## Cs2RbK3At6 (Cm)
PBE0 results
remark: doubtful: it includes the strain energy of another functional's geometry
ΔH_mix relative to CsK2At3 (P-3m1) and CsRb2At3 (P-3m1): 0.886 meV/atom